Computed values

Calculations on Cr1 Ge1 O6 Sb1 (P42nm, No. 102) with HSE06 hybrid DFT yield a calculated energy band gap of 3.9 eV. With HSE06 hybrid DFT, we obtain for Ag1 Cd2 In1 Se4 (I-42m, No. 121) a calculated energy band gap of 1.2 eV.